[DFT (PBEsol)] YGaCO (R-3m): hole mass (harmonic mean over directions) = 0.291 m_e, shear modulus (Hill average) = 98.09 GPa, Young's modulus (Hill average) = 243.5 GPa, elastic constant C11 = 310.4 GPa, elastic constant C12 = 77.32 GPa
[optB88-vdW] SnHfS4 (R3m) (remark: doubtful: the gap is so narrow that the bands may be inverted): hole mass (harmonic mean over directions) = 0.497 m_e
[r2SCAN+D3(BJ)] AuPSeS (P1) (remark: doubtful: the gap is so narrow that the bands may be inverted): hole mass (harmonic mean over directions) = 0.704 m_e
[DFT-LDA] In2AlPSb2 (I-4m2) (remark: doubtful: the gap is so narrow that the bands may be inverted): hole mass (harmonic mean over directions) = 0.068 m_e
[DFT (PBEsol)] Lu2TeH4 (R-3m): hole mass (harmonic mean over directions) = 0.084 m_e, shear modulus (Hill average) = 64.74 GPa, Young's modulus (Hill average) = 155.3 GPa, elastic constant C11 = 186.0 GPa, elastic constant C12 = 41.82 GPa
[DFT (PBEsol)] Y3Se2SF3 (R32): hole mass (harmonic mean over directions) = 0.491 m_e, shear modulus (Hill average) = 49.78 GPa, Young's modulus (Hill average) = 128.7 GPa, highest zone-centre vibration of the computed cell = 365.8 cm⁻¹, energy of mixing from YSeF and YSF in the P-6m2 structure = 6.709 meV/atom, Poisson's ratio (Hill average) = 0.292
[DFT-LDA] ZnGePSb (Cc): hole mass (harmonic mean over directions) = 0.068 m_e
[DFT (r2SCAN)] AcAg2BSe2S2 (C2): hole mass (harmonic mean over directions) = 0.412 m_e, energy of mixing from AcAg2BS4 and AcAg2BSe4 in the I222 structure = 3.935 meV/atom
[PBEsol+D3(BJ)] AcScTeO6 (P312): hole mass (harmonic mean over directions) = 1.667 m_e, shear modulus (Hill average) = 52.09 GPa, Young's modulus (Hill average) = 137.8 GPa, elastic constant C11 = 229.0 GPa, elastic constant C12 = 116.9 GPa
[PBEsol+D3] Cs2HgPo2 (C2/m): hole mass (harmonic mean over directions) = 0.485 m_e
[DFT-LDA] ordered In1.5Al0.5Se3 (Cm) (remark: doubtful: the gap is so narrow that the bands may be inverted): hole mass (harmonic mean over directions) = 0.820 m_e
[revTPSS] SrLi2Te2 (I4/mmm) (remark: doubtful): hole mass (harmonic mean over directions) = 0.577 m_e
[DFT-LDA] ordered Sc0.5In0.5N (P4/nmm) (remark: doubtful: the gap is so narrow that the bands may be inverted): hole mass (harmonic mean over directions) = 0.477 m_e
[SOGGA] CaMgH2N2 (Pnnm): hole mass (harmonic mean over directions) = 0.523 m_e, shear modulus (Hill average) = 60.53 GPa, Young's modulus (Hill average) = 150.2 GPa, highest zone-centre vibration of the computed cell = 3117 cm⁻¹, Poisson's ratio (Hill average) = 0.241, longitudinal speed of sound in a polycrystal = 7.921 km/s
[DFT (r2SCAN)] ZnYGaSe2STe (P1) (remark: doubtful: it relaxed to a cell whose proportions differ from the given one's by over 8%): hole mass (harmonic mean over directions) = 0.578 m_e, shear modulus (Hill average) = 12.31 GPa, Young's modulus (Hill average) = 32.73 GPa, Poisson's ratio (Hill average) = 0.329, longitudinal speed of sound in a polycrystal = 3.236 km/s
[DFT-LDA] Bi4Al3GaO12 (P-1): hole mass (harmonic mean over directions) = 1.485 m_e
[hybrid DFT (HSE06)] Al2InBNP3 (Cm): hole mass (harmonic mean over directions) = 0.292 m_e, energy of mixing from Al3BNP3 and In3BNP3 in the Cm structure = -68.57 meV/atom
[DFT (r2SCAN)] InAl3As2Sb2 (R3m): hole mass (harmonic mean over directions) = 0.199 m_e
[DFT-LDA] ordered Mg0.6Hg0.4Te (R3m): hole mass (harmonic mean over directions) = 0.125 m_e
[DFT (r2SCAN)] RbY2InS4 (P-6m2): hole mass (harmonic mean over directions) = 1.037 m_e
[DFT-LDA] SrAlSiO4F (C2/c) (remark: doubtful): hole mass (harmonic mean over directions) = 1.998 m_e
[mBJ] Sb2S2Se (R-3m) (remark: doubtful): hole mass (harmonic mean over directions) = 0.605 m_e
[DFT (PBEsol)] magnesium hafnate (MgHfO3) (R-3) (remark: doubtful): hole mass (harmonic mean over directions) = 2.106 m_e
[DFT (PBEsol)] Li4Sn2Se3STe2 (P1): hole mass (harmonic mean over directions) = 0.582 m_e, shear modulus (Hill average) = 10.07 GPa, Young's modulus (Hill average) = 26.75 GPa, Poisson's ratio (Hill average) = 0.329, longitudinal speed of sound in a polycrystal = 3.098 km/s